{"compound": "H_i in a-Ga-Zn-O (Ga:Zn = 1:1)", "system": "Zn–H–Zn bridge in charge state -1, bonds of 1.74 and 1.79 Å, min. H···O separation 2.54 Å", "method": "DFT-r2SCAN", "remark": "a learned potential made the glass; this method's wavenumbers just missed their lab check", "frequency of the highest harmonic H mode [cm⁻¹]": 1286, "Bader charge of the hydrogen atom [e]": -0.47}
{"compound": "the reaction cyclo[CH2CH2CH2CH2CH2CH2]* → cyclo[CH2CH2CH2CH2CH2CH]* + H* on Co(0001)", "method": "RPBE//rev-vdW-DF2", "remark": "not checked against measurements", "ΔE_r (each adsorbed species calculated separately) [eV]": 0.76}
{"compound": "the gas-phase dissociation SbHBr2 → SbHBr + Br", "method": "CCSD(T)//ωB97X-D3(BJ)", "remark": "not checked against measurements", "D_0 [eV]": 2.68}
{"compound": "a-Si3N4 slab terminated by NH2 (4.3 nm⁻²) and NH (4.3 nm⁻²)", "system": "reaction [CH3O3S]* + HfCl4 → Cl* + [CH3O3S]HfCl3 at a full inhibitor layer of methanesulfonic acid (bound by MeSO3H + NH2* → CH3SO3* + NH3; 3.4 per nm²), cell footprint 1.16 nm², gas pressure set to 10 Pa", "method": "transition-state theory on HSE06-D3(BJ)//r²SCAN+rVV10", "remark": "not checked against measurements; its edge-sharing tetrahedra may be unusually reactive; one patch of a glass that a learned potential made; the slab has a lower form; with estimated vibrations", "−k_B d ln k_des/d(1/T) of the gaseous product at 250 °C [eV]": 1.13, "log10[k_des(product) (s⁻¹)] at 250 °C": 8.4}
{"compound": "silicon-I", "system": "substitutional Ag impurity, charge -1, spin 1, about C3v symmetry, nucleus: Si with 4 Si at 2.32 to 2.36 Å, 3.82 Å from the atom with the most spin, mean of 3 alike", "method": "DFT-HSE06", "remark": "the ground state is unsure; the isotropic part lacks core polarization", "²⁹Si isotropic hyperfine coupling constant [MHz]": -5.73, "axial component b of the ²⁹Si hyperfine tensor (A∥ = a + 2b) [MHz]": -1.14}
{"compound": "pristine wurtzite ZnO(10-10)", "system": "surface Zn atom (bonded to 3 O, and to Cl of the adsorbate; 0.1 Å above the adsorbate-free surface's top heavy atom; one of 4 alike) beside the adsorbed product of the step HfCl3* → HfCl2* + Cl* (earlier: HfCl4 dissociates at its bond to Cl), adsorption density 0.75 nm⁻²", "method": "HSE06 ΔSCF on r²SCAN+rVV10 geometries", "remark": "its lab check passed, but had no case like this; its calibration, in a metal, may not carry over; the product may have lower forms", "E_B(Zn 2p3/2) (adsorbate-free surface E_vac = 0, calibrated to one experimental line) [eV]": 1026.84}
{"compound": "amorphous In-Ga-Zn oxide (In:Ga:Zn = 2:1:1)", "system": "Ga atom (neighbours O at 1.88, 1.89, 1.99 and 2.23 Å; H at 1.64 Å; nearest metal Zn at 2.93 Å; 1.64 Å from the defect) at an O vacancy holding one H (charge -1; as H on metal; the missing O was bonded to 1 In, 1 Ga and 1 Zn; nearest metals In at 2.2 Å, In at 2.6 Å, Ga at 3.3 Å, Zn at 3.6 Å and Ga at 3.8 Å)", "method": "DFT-r2SCAN", "remark": "such values missed their lab check; a learned potential made the glass; it may ionize in a larger cell; metals trap two of the electrons, and in HSE06 such forms are almost never as stable as charge +1; includes a lasting rearrangement of the glass", "C_Q(⁷¹Ga) [MHz]": -25.4, "electric-field-gradient (EFG) asymmetry η": 0.66}
{"compound": "surface Al vacancy on Al/Ru-terminated Ru2Al3(112) (Os2Al3 structure)", "system": "unreconstructed, termination with the lowest surface energy", "method": "RPBE", "remark": "not checked against measurements; this ideal face wouldn't be stable in equilibrium; uses lower magnetic states in which it wasn't relaxed", "300 °C effective formation energy referred to the bulk crystal at stoichiometry [eV]": 0.87}